Relaxed structures from a DFT study of these cases:
- interstitial H in Cu (Fm-3m)
- interstitial H next to a vacancy of Cu in Cu (Fm-3m)

They can include metastable forms and reference structures, such as a clean host or a free molecule. Learned potentials proposed many of the starting structures, and made any amorphous part.

A periodic cell (216 Cu and 1 H atoms), relaxed in r2SCAN:
217
Lattice="0 10.7276 10.7276 10.7276 0 10.7276 10.7276 10.7276 0" pbc="T T T"
Cu 7.152 7.152 -0.001
H 1.788 1.788 1.788
Cu 5.367 3.581 1.788
Cu 3.581 5.367 1.788
Cu 7.153 5.365 1.788
Cu 5.365 7.153 1.788
Cu 8.939 7.151 1.788
Cu 7.151 8.939 1.788
Cu 10.722 8.936 1.788
Cu 8.936 10.722 1.788
Cu 5.367 1.788 3.581
Cu 3.587 3.587 3.587
Cu 7.153 3.577 3.577
Cu 1.788 5.367 3.581
Cu 5.368 5.368 3.578
Cu 8.94 5.364 3.576
Cu 3.577 7.153 3.577
Cu 7.152 7.152 3.576
Cu 10.727 7.151 3.577
Cu 5.364 8.94 3.576
Cu 8.935 8.935 3.578
Cu 12.516 8.936 3.581
Cu 7.151 10.727 3.577
Cu 10.716 10.716 3.587
Cu 8.936 12.516 3.581
Cu 12.516 12.516 3.617
Cu 3.581 1.788 5.367
Cu 7.153 1.788 5.365
Cu 1.788 3.581 5.367
Cu 5.368 3.578 5.368
Cu 8.94 3.576 5.364
Cu 3.578 5.368 5.368
Cu 7.153 5.365 5.365
Cu 10.727 5.364 5.364
Cu 1.788 7.153 5.365
Cu 5.365 7.153 5.365
Cu 8.939 7.151 5.365
Cu 12.516 7.151 5.365
Cu 3.576 8.94 5.364
Cu 7.151 8.939 5.365
Cu 10.725 8.935 5.368
Cu 5.364 10.727 5.364
Cu 8.935 10.725 5.368
Cu 12.516 10.722 5.367
Cu 7.151 12.516 5.365
Cu 10.722 12.516 5.367
Cu 7.152 -0.001 7.152
Cu 5.365 1.788 7.153
Cu 8.939 1.788 7.151
Cu 3.577 3.577 7.153
Cu 7.152 3.576 7.152
Cu 10.727 3.577 7.151
Cu 1.788 5.365 7.153
Cu 5.365 5.365 7.153
Cu 8.939 5.365 7.151
Cu 12.516 5.365 7.151
Cu -0.001 7.152 7.152
Cu 3.576 7.152 7.152
Cu 7.152 7.152 7.152
Cu 10.727 7.152 7.152
Cu 14.304 7.152 7.152
Cu 1.788 8.939 7.151
Cu 5.365 8.939 7.151
Cu 8.939 8.939 7.153
Cu 12.516 8.939 7.153
Cu 16.092 8.939 7.153
Cu 3.577 10.727 7.151
Cu 7.152 10.727 7.152
Cu 10.727 10.727 7.153
Cu 14.304 10.727 7.153
Cu 5.365 12.516 7.151
Cu 8.939 12.516 7.153
Cu 12.516 12.516 7.152
Cu 7.152 14.304 7.152
Cu 10.727 14.304 7.153
Cu 8.939 16.092 7.153
Cu 7.151 1.788 8.939
Cu 10.722 1.788 8.936
Cu 5.364 3.576 8.94
Cu 8.935 3.578 8.935
Cu 12.516 3.581 8.936
Cu 3.576 5.364 8.94
Cu 7.151 5.365 8.939
Cu 10.725 5.368 8.935
Cu 1.788 7.151 8.939
Cu 5.365 7.151 8.939
Cu 8.939 7.153 8.939
Cu 12.516 7.153 8.939
Cu 16.092 7.153 8.939
Cu 3.578 8.935 8.935
Cu 7.153 8.939 8.939
Cu 10.727 8.94 8.94
Cu 14.304 8.94 8.94
Cu 17.878 8.939 8.939
Cu 1.788 10.722 8.936
Cu 5.368 10.725 8.935
Cu 8.94 10.727 8.94
Cu 12.516 10.728 8.94
Cu 16.091 10.727 8.94
Cu 3.581 12.516 8.936
Cu 7.153 12.516 8.939
Cu 10.728 12.516 8.94
Cu 14.303 12.516 8.94
Cu 8.94 14.304 8.94
Cu 12.516 14.303 8.94
Cu 7.153 16.092 8.939
Cu 10.727 16.091 8.94
Cu 8.939 17.878 8.939
Cu 8.936 1.788 10.722
Cu 7.151 3.577 10.727
Cu 10.716 3.587 10.716
Cu 5.364 5.364 10.727
Cu 8.935 5.368 10.725
Cu 12.516 5.367 10.722
Cu 3.577 7.151 10.727
Cu 7.152 7.152 10.727
Cu 10.727 7.153 10.727
Cu 14.304 7.153 10.727
Cu 1.788 8.936 10.722
Cu 5.368 8.935 10.725
Cu 8.94 8.94 10.727
Cu 12.516 8.94 10.728
Cu 16.091 8.94 10.727
Cu 3.587 10.716 10.716
Cu 7.153 10.727 10.727
Cu 10.728 10.728 10.728
Cu 14.303 10.728 10.728
Cu 17.878 10.727 10.727
Cu 5.367 12.516 10.722
Cu 8.94 12.516 10.728
Cu 12.516 12.516 10.728
Cu 16.091 12.516 10.728
Cu 7.153 14.304 10.727
Cu 10.728 14.303 10.728
Cu 14.303 14.303 10.728
Cu 8.94 16.091 10.727
Cu 12.516 16.091 10.728
Cu 10.727 17.878 10.727
Cu 8.936 3.581 12.516
Cu 12.516 3.617 12.516
Cu 7.151 5.365 12.516
Cu 10.722 5.367 12.516
Cu 5.365 7.151 12.516
Cu 8.939 7.153 12.516
Cu 12.516 7.152 12.516
Cu 3.581 8.936 12.516
Cu 7.153 8.939 12.516
Cu 10.728 8.94 12.516
Cu 14.303 8.94 12.516
Cu 5.367 10.722 12.516
Cu 8.94 10.728 12.516
Cu 12.516 10.728 12.516
Cu 16.091 10.728 12.516
Cu 3.617 12.516 12.516
Cu 7.152 12.516 12.516
Cu 10.728 12.516 12.516
Cu 14.303 12.516 12.516
Cu 17.879 12.516 12.516
Cu 21.414 12.516 12.516
Cu 8.94 14.303 12.516
Cu 12.516 14.303 12.516
Cu 16.091 14.303 12.516
Cu 10.728 16.091 12.516
Cu 14.303 16.091 12.516
Cu 12.516 17.879 12.516
Cu 12.516 21.414 12.516
Cu 7.152 7.152 14.304
Cu 10.727 7.153 14.304
Cu 8.94 8.94 14.304
Cu 12.516 8.94 14.303
Cu 7.153 10.727 14.304
Cu 10.728 10.728 14.303
Cu 14.303 10.728 14.303
Cu 8.94 12.516 14.303
Cu 12.516 12.516 14.303
Cu 16.091 12.516 14.303
Cu 10.728 14.303 14.303
Cu 14.303 14.303 14.303
Cu 17.878 14.304 14.304
Cu 21.444 14.315 14.315
Cu 12.516 16.091 14.303
Cu 16.091 16.091 14.304
Cu 19.663 16.096 14.306
Cu 14.304 17.878 14.304
Cu 16.096 19.663 14.306
Cu 14.315 21.444 14.315
Cu 8.939 7.153 16.092
Cu 7.153 8.939 16.092
Cu 10.727 8.94 16.091
Cu 8.94 10.727 16.091
Cu 12.516 10.728 16.091
Cu 10.728 12.516 16.091
Cu 14.303 12.516 16.091
Cu 12.516 14.303 16.091
Cu 16.091 14.304 16.091
Cu 19.663 14.306 16.096
Cu 14.304 16.091 16.091
Cu 17.878 16.092 16.092
Cu 21.453 16.096 16.096
Cu 16.092 17.878 16.092
Cu 14.306 19.663 16.096
Cu 16.096 21.453 16.096
Cu 8.939 8.939 17.878
Cu 10.727 10.727 17.878
Cu 12.516 12.516 17.879
Cu 14.304 14.304 17.878
Cu 16.092 16.092 17.878
Cu 17.879 17.879 17.879
Cu 16.096 14.306 19.663
Cu 14.306 16.096 19.663
Cu 21.453 19.663 19.663
Cu 19.663 21.453 19.663
Cu 12.516 12.516 21.414
Cu 14.315 14.315 21.444
Cu 21.444 21.444 21.444
Cu 16.096 16.096 21.453
Cu 19.663 19.663 21.453

A periodic cell (215 Cu and 1 H atoms), relaxed in r2SCAN:
216
Lattice="0 10.7276 10.7276 10.7276 0 10.7276 10.7276 10.7276 0" pbc="T T T"
Cu 3.574 3.572 0
Cu 5.363 5.364 0
Cu 7.153 7.154 0
Cu 1.787 0.011 1.787
Cu 1.781 3.564 1.781
Cu 5.362 3.574 1.786
Cu 3.572 5.36 1.786
Cu 7.149 5.363 1.789
Cu 5.363 7.153 1.787
Cu 8.931 7.15 1.796
Cu 10.728 8.968 1.798
Cu 10.728 12.489 1.769
Cu 3.58 0.002 3.58
Cu 5.364 1.789 3.575
Cu 0 3.572 3.574
Cu 3.572 3.572 3.572
Cu 7.152 3.576 3.576
Cu 1.786 5.36 3.572
Cu 5.362 5.362 3.575
Cu 8.939 5.363 3.579
Cu 3.575 7.15 3.575
Cu 7.15 7.153 3.578
Cu 10.728 7.154 3.574
Cu 5.364 8.941 3.575
Cu 8.941 8.946 3.572
Cu 12.514 8.946 3.572
Cu 10.728 10.733 3.572
Cu 8.944 12.513 3.573
Cu 12.511 12.513 3.573
Cu 5.364 0.001 5.364
Cu 3.575 1.789 5.364
Cu 7.153 1.789 5.364
Cu 1.786 3.574 5.362
Cu 5.364 3.575 5.364
Cu 8.941 3.574 5.366
Cu 0 5.364 5.363
Cu 3.575 5.362 5.362
Cu 7.153 5.362 5.366
Cu 10.728 5.364 5.365
Cu 1.787 7.153 5.363
Cu 5.364 7.151 5.364
Cu 8.94 7.153 5.364
Cu 12.515 7.153 5.364
Cu 3.575 8.941 5.364
Cu 7.153 8.941 5.364
Cu 10.728 8.941 5.366
Cu 14.302 8.941 5.364
Cu 5.364 10.729 5.364
Cu 8.941 10.729 5.367
Cu 12.514 10.729 5.367
Cu 7.153 12.516 5.364
Cu 10.728 12.516 5.368
Cu 8.941 14.301 5.362
Cu 7.147 0.002 7.147
Cu 1.789 5.363 7.149
Cu 3.578 7.153 7.15
Cu 5.364 1.789 7.153
Cu 3.576 3.576 7.152
Cu 7.155 3.572 7.155
Cu 10.728 3.572 7.154
Cu 5.366 5.362 7.153
Cu 8.942 5.36 7.155
Cu 12.514 5.36 7.155
Cu 0 7.154 7.153
Cu 7.152 7.15 7.152
Cu 10.728 7.151 7.154
Cu 14.303 7.15 7.152
Cu 5.364 8.941 7.153
Cu 8.94 8.939 7.153
Cu 12.515 8.939 7.153
Cu 16.092 8.941 7.153
Cu 7.153 10.729 7.153
Cu 10.728 10.728 7.154
Cu 14.302 10.729 7.153
Cu 5.364 12.516 7.153
Cu 8.94 12.518 7.154
Cu 12.515 12.518 7.154
Cu 7.152 14.304 7.152
Cu 10.728 14.306 7.154
Cu 8.94 0.011 8.94
Cu 5.366 3.574 8.941
Cu 8.947 3.564 8.947
Cu 12.509 3.564 8.947
Cu 3.579 5.363 8.939
Cu 7.155 5.36 8.942
Cu 10.728 5.361 8.944
Cu 14.3 5.36 8.942
Cu 1.796 7.15 8.931
Cu 5.364 7.153 8.94
Cu 8.94 7.151 8.94
Cu 12.515 7.151 8.94
Cu 16.091 7.153 8.94
Cu 3.572 8.946 8.941
Cu 7.153 8.939 8.94
Cu 10.728 8.939 8.941
Cu 14.302 8.939 8.94
Cu 17.883 8.946 8.941
Cu 5.367 10.729 8.941
Cu 8.94 10.728 8.94
Cu 12.515 10.728 8.94
Cu 16.088 10.729 8.941
Cu 3.573 12.513 8.944
Cu 7.154 12.518 8.94
Cu 10.728 12.517 8.94
Cu 14.301 12.518 8.94
Cu 17.882 12.513 8.944
Cu 5.362 14.301 8.941
Cu 8.94 14.307 8.94
Cu 12.515 14.307 8.94
Cu 10.728 16.099 8.941
Cu 7.154 3.572 10.728
Cu 10.728 3.556 10.728
Cu 5.365 5.364 10.728
Cu 8.944 5.361 10.728
Cu 12.512 5.361 10.728
Cu 3.574 7.154 10.728
Cu 7.154 7.151 10.728
Cu 10.728 7.152 10.728
Cu 14.301 7.151 10.728
Cu 5.366 8.941 10.728
Cu 8.941 8.939 10.728
Cu 12.515 8.939 10.728
Cu 16.089 8.941 10.728
Cu 1.798 8.968 10.728
Cu 19.657 8.968 10.728
Cu 3.572 10.733 10.728
Cu 7.154 10.728 10.728
Cu 10.728 10.728 10.728
Cu 14.302 10.728 10.728
Cu 17.883 10.733 10.728
Cu 1.769 12.489 10.728
Cu 5.368 12.516 10.728
Cu 8.94 12.517 10.728
Cu 12.515 12.517 10.728
Cu 16.088 12.516 10.728
Cu 19.686 12.489 10.728
Cu 7.154 14.306 10.728
Cu 10.728 14.305 10.728
Cu 14.301 14.306 10.728
Cu 8.941 16.099 10.728
Cu 12.515 16.099 10.728
Cu 10.728 17.878 10.728
H 10.728 19.76 10.728
Cu 8.947 3.564 12.509
Cu 7.155 5.36 12.514
Cu 10.728 5.361 12.512
Cu 5.364 7.153 12.515
Cu 8.94 7.151 12.515
Cu 12.515 7.151 12.515
Cu 3.572 8.946 12.514
Cu 7.153 8.939 12.515
Cu 10.728 8.939 12.515
Cu 14.302 8.939 12.515
Cu 17.883 8.946 12.514
Cu 5.367 10.729 12.514
Cu 8.94 10.728 12.515
Cu 12.515 10.728 12.515
Cu 16.088 10.729 12.514
Cu 19.668 10.739 12.515
Cu 3.573 12.513 12.511
Cu 7.154 12.518 12.515
Cu 10.728 12.517 12.515
Cu 14.301 12.518 12.515
Cu 17.882 12.513 12.511
Cu 8.94 14.307 12.515
Cu 12.515 14.307 12.515
Cu 16.093 14.301 12.514
Cu 10.728 16.099 12.515
Cu 14.306 16.091 12.516
Cu 12.524 17.878 12.524
Cu 8.942 5.36 14.3
Cu 7.152 7.15 14.303
Cu 10.728 7.151 14.301
Cu 5.364 8.941 14.302
Cu 8.94 8.939 14.302
Cu 12.515 8.939 14.302
Cu 7.153 10.729 14.302
Cu 10.728 10.728 14.302
Cu 14.302 10.729 14.302
Cu 17.875 10.73 14.308
Cu 8.94 12.518 14.301
Cu 12.515 12.518 14.301
Cu 16.091 12.516 14.302
Cu 10.728 14.306 14.301
Cu 14.304 14.304 14.304
Cu 17.883 14.3 14.3
Cu 12.516 16.091 14.306
Cu 16.093 16.09 14.303
Cu 14.306 17.88 14.306
Cu 8.94 7.153 16.091
Cu 7.153 8.941 16.092
Cu 10.728 8.941 16.089
Cu 8.941 10.729 16.088
Cu 12.514 10.729 16.088
Cu 10.728 12.516 16.088
Cu 14.302 12.516 16.091
Cu 12.514 14.301 16.093
Cu 16.091 14.303 16.091
Cu 14.303 16.09 16.093
Cu 17.88 16.09 16.09
Cu 16.091 17.879 16.091
Cu 8.941 8.946 17.883
Cu 12.514 8.946 17.883
Cu 10.728 10.733 17.883
Cu 14.308 10.73 17.875
Cu 8.944 12.513 17.882
Cu 12.511 12.513 17.882
Cu 14.3 14.3 17.883
Cu 16.09 16.09 17.88
Cu 19.667 16.091 17.876
Cu 17.877 17.88 17.877
Cu 10.728 8.968 19.657
Cu 12.515 10.739 19.668
Cu 10.728 12.489 19.686
Cu 17.876 16.091 19.667
Cu 19.659 17.878 19.659

A periodic cell (215 Cu and 1 H atoms), relaxed in r2SCAN:
216
Lattice="0 10.7276 10.7276 10.7276 0 10.7276 10.7276 10.7276 0" pbc="T T T"
Cu 3.569 3.569 0
Cu 5.361 5.361 -0.001
Cu 7.151 7.151 -0.001
Cu 8.957 8.957 -0.001
H 0.69 0.69 0.69
Cu 5.366 3.578 1.787
Cu 3.578 5.366 1.787
Cu 7.154 5.366 1.786
Cu 5.366 7.154 1.786
Cu 10.72 8.94 1.778
Cu 8.94 10.72 1.778
Cu 3.569 0 3.569
Cu 5.366 1.787 3.578
Cu 0 3.569 3.569
Cu 3.575 3.575 3.575
Cu 7.152 3.576 3.576
Cu 1.787 5.366 3.578
Cu 5.364 5.364 3.576
Cu 8.94 5.365 3.574
Cu 10.727 7.15 3.578
Cu 3.576 7.152 3.576
Cu 7.154 7.154 3.574
Cu 5.365 8.94 3.574
Cu 8.942 8.942 3.572
Cu 12.51 8.944 3.569
Cu 7.15 10.727 3.578
Cu 10.721 10.721 3.586
Cu 8.944 12.51 3.569
Cu 12.516 12.516 3.583
Cu 5.361 -0.001 5.361
Cu 3.578 1.787 5.366
Cu 7.154 1.786 5.366
Cu 1.787 3.578 5.366
Cu 5.364 3.576 5.364
Cu 8.94 3.574 5.365
Cu -0.001 5.361 5.361
Cu 3.576 5.364 5.364
Cu 7.152 5.364 5.364
Cu 10.728 5.364 5.364
Cu 1.786 7.154 5.366
Cu 5.364 7.152 5.364
Cu 8.939 7.152 5.363
Cu 12.516 7.153 5.362
Cu 3.574 8.94 5.365
Cu 7.152 8.939 5.363
Cu 10.727 8.938 5.368
Cu 14.303 8.939 5.363
Cu 5.364 10.728 5.364
Cu 8.938 10.727 5.368
Cu 12.516 10.726 5.364
Cu 7.153 12.516 5.362
Cu 10.726 12.516 5.364
Cu 8.939 14.303 5.363
Cu 10.727 3.578 7.15
Cu 3.578 10.727 7.15
Cu 7.151 -0.001 7.151
Cu 5.366 1.786 7.154
Cu 3.576 3.576 7.152
Cu 7.154 3.574 7.154
Cu 1.786 5.366 7.154
Cu 5.364 5.364 7.152
Cu 8.939 5.363 7.152
Cu 12.516 5.362 7.153
Cu -0.001 7.151 7.151
Cu 3.574 7.154 7.154
Cu 7.151 7.151 7.151
Cu 10.727 7.152 7.152
Cu 14.304 7.152 7.152
Cu 5.363 8.939 7.152
Cu 8.939 8.939 7.153
Cu 12.516 8.939 7.152
Cu 16.094 8.94 7.154
Cu 7.152 10.727 7.152
Cu 10.727 10.727 7.152
Cu 14.304 10.727 7.152
Cu 5.362 12.516 7.153
Cu 8.939 12.516 7.152
Cu 12.515 12.515 7.151
Cu 7.152 14.304 7.152
Cu 10.727 14.304 7.152
Cu 8.94 16.094 7.154
Cu 10.72 1.778 8.94
Cu 5.365 3.574 8.94
Cu 8.942 3.572 8.942
Cu 12.51 3.569 8.944
Cu 3.574 5.365 8.94
Cu 7.152 5.363 8.939
Cu 10.727 5.368 8.938
Cu 14.303 5.363 8.939
Cu 5.363 7.152 8.939
Cu 8.939 7.153 8.939
Cu 12.516 7.152 8.939
Cu 16.094 7.154 8.94
Cu 3.572 8.942 8.942
Cu 7.153 8.939 8.939
Cu 10.728 8.939 8.939
Cu 14.303 8.939 8.939
Cu 17.887 8.944 8.944
Cu 1.778 10.72 8.94
Cu 5.368 10.727 8.938
Cu 8.939 10.728 8.939
Cu 12.515 10.728 8.94
Cu 16.091 10.727 8.941
Cu 3.569 12.51 8.944
Cu 7.152 12.516 8.939
Cu 10.728 12.515 8.94
Cu 14.303 12.515 8.939
Cu 17.884 12.51 8.942
Cu 5.363 14.303 8.939
Cu 8.939 14.303 8.939
Cu 12.515 14.303 8.939
Cu 7.154 16.094 8.94
Cu 10.727 16.091 8.941
Cu 8.944 17.887 8.944
Cu 12.51 17.884 8.942
Cu 8.957 -0.001 8.957
Cu -0.001 8.957 8.957
Cu 8.94 1.778 10.72
Cu 7.15 3.578 10.727
Cu 10.721 3.586 10.721
Cu 5.364 5.364 10.728
Cu 8.938 5.368 10.727
Cu 12.516 5.364 10.726
Cu 3.578 7.15 10.727
Cu 7.152 7.152 10.727
Cu 10.727 7.152 10.727
Cu 14.304 7.152 10.727
Cu 1.778 8.94 10.72
Cu 5.368 8.938 10.727
Cu 8.939 8.939 10.728
Cu 12.515 8.94 10.728
Cu 16.091 8.941 10.727
Cu 3.586 10.721 10.721
Cu 7.152 10.727 10.727
Cu 10.727 10.727 10.727
Cu 14.302 10.728 10.728
Cu 17.891 10.725 10.725
Cu 5.364 12.516 10.726
Cu 8.94 12.515 10.728
Cu 12.515 12.515 10.728
Cu 16.092 12.513 10.727
Cu 7.152 14.304 10.727
Cu 10.728 14.302 10.728
Cu 14.303 14.303 10.727
Cu 8.941 16.091 10.727
Cu 12.513 16.092 10.727
Cu 10.725 17.891 10.725
Cu 8.944 3.569 12.51
Cu 12.516 3.583 12.516
Cu 7.153 5.362 12.516
Cu 10.726 5.364 12.516
Cu 5.362 7.153 12.516
Cu 8.939 7.152 12.516
Cu 12.515 7.151 12.515
Cu 3.569 8.944 12.51
Cu 7.152 8.939 12.516
Cu 10.728 8.94 12.515
Cu 14.303 8.939 12.515
Cu 17.884 8.942 12.51
Cu 5.364 10.726 12.516
Cu 8.94 10.728 12.515
Cu 12.515 10.728 12.515
Cu 16.092 10.727 12.513
Cu 3.583 12.516 12.516
Cu 7.151 12.515 12.515
Cu 10.728 12.515 12.515
Cu 14.303 12.515 12.515
Cu 17.887 12.511 12.511
Cu 21.439 12.503 12.503
Cu 8.939 14.303 12.515
Cu 12.515 14.303 12.515
Cu 16.093 14.302 12.514
Cu 10.727 16.092 12.513
Cu 14.302 16.093 12.514
Cu 8.942 17.884 12.51
Cu 12.511 17.887 12.511
Cu 12.503 21.439 12.503
Cu 8.939 5.363 14.303
Cu 7.152 7.152 14.304
Cu 10.727 7.152 14.304
Cu 5.363 8.939 14.303
Cu 8.939 8.939 14.303
Cu 12.515 8.939 14.303
Cu 7.152 10.727 14.304
Cu 10.728 10.728 14.302
Cu 14.303 10.727 14.303
Cu 8.939 12.515 14.303
Cu 12.515 12.515 14.303
Cu 16.093 12.514 14.302
Cu 10.727 14.303 14.303
Cu 14.303 14.303 14.303
Cu 17.881 14.302 14.302
Cu 12.514 16.093 14.302
Cu 16.091 16.091 14.303
Cu 14.302 17.881 14.302
Cu 8.94 7.154 16.094
Cu 7.154 8.94 16.094
Cu 10.727 8.941 16.091
Cu 8.941 10.727 16.091
Cu 12.513 10.727 16.092
Cu 10.727 12.513 16.092
Cu 14.302 12.514 16.093
Cu 12.514 14.302 16.093
Cu 16.091 14.303 16.091
Cu 14.303 16.091 16.091
Cu 17.88 16.092 16.092
Cu 16.092 17.88 16.092
Cu 8.944 8.944 17.887
Cu 12.51 8.942 17.884
Cu 10.725 10.725 17.891
Cu 8.942 12.51 17.884
Cu 12.511 12.511 17.887
Cu 14.302 14.302 17.881
Cu 16.092 16.092 17.88
Cu 17.883 17.883 17.883
Cu 12.503 12.503 21.439
